DFT results

crystal & symmetry & functional & result \\
\hline
Bi1 Ga1 Sn2 Y2 & Amm2 & PET-OMAD-S (machine-learned potential) & lowest optical phonon at the zone centre (negative if imaginary) 34.96 cm⁻¹ \\
B2 cobalt monoaluminide & - & r2SCAN & volume 11 Å³ per atom \\